When an In atom (bonded to 6 O at 2.12 to 2.49 Å) in amorphous InGaZnO4 (cooled at 3 K/ps) (defect-free, quenched sample 4) is calculated with LAK on r2SCAN geometries (remark: such values missed their lab check, which had only other elements; a learned potential made the glass; the sign means little, as η is near 1), the C_Q (e²qQ/h) of ¹¹⁵In is -142 MHz.